DFT results

Calculations on AlBr2Cl surface species on an Al3Ti(110) slab with aluminum termination with optB88-vdW//rev-vdW-DF2 (remark: the same calculation in rev-vdW-DF2 missed its lab check on binding energies) yield a ΔG_ads (harmonic approximation, 200 °C, 10 Pa) of -0.81 eV, a ΔG_ads (harmonic approximation, 300 °C, 10 Pa) of -0.55 eV and a ΔG_ads (harmonic approximation, 400 °C, 10 Pa) of -0.29 eV.